Calculated properties

| Crystal | System | Method | Remark | log10(sr) at 300 °C, with sr the reactive sticking coefficient without blocking by the layer |
|---|---|---|---|---|
| Cl–H bond scission in adsorbed HCl on Mo(110) with a Cl precoverage of 5.3 × 10^14 cm⁻² | surface cell area 1.12 nm² | harmonic transition-state theory on rev-vdW-DF2 | this method missed its lab check on clean surfaces' barriers; any barrier to entering the layer is left out; the saddle is mainly another motion than the bond's breaking | -1.1 |